DFT results

MgHf2O5(010) surface (Cmcm), film thickness 10.3 Å by MACE-MPA-0 (machine-learned potential) => specific surface energy 1.54 J/m2
PdSe (P42/mmc) by LDA (remark: doubtful: it includes the strain energy of another functional's geometry) => ΔHf -0.25 eV/atom
fluorite-type PtSn2 (Fm-3m), (110) surface, 4.6 Å film by HSE06 (remark: doubtful) => electron work function 4.44 eV
ScRhPtIn (I-4m2), (100) surface, 8.5 Å film by r2SCAN+D3(BJ)-ATM => electron work function 4.01 eV
MnNiSn(110) surface (F-43m), film thickness 4.1 Å by PBEsol+SOC (remark: doubtful: it includes the strain energy of another functional's geometry) => specific surface energy 1.46 J/m2
SrTcO3 (C2/m), (100) surface, 12.2 Å film by HISS => E_vac − E_VBM 4.64 eV
HfSnPtS6 (P3m1), neutral Hf-on-Sn antisite, 36-atom cell, from the pure elements by LDA (remark: doubtful: it includes the strain energy of another functional's geometry) => formation energy -3.07 eV
β-USi2 (P6/mmm), (11-20) surface, 8.0 Å film by r2SCAN => D(E) averaged from about 0.2 eV below to about 0.2 eV above EF 0.831 states/eV per atom, DOS spin polarization near EF 24.53 %, maximum local spin moment 2.397 Bohr magnetons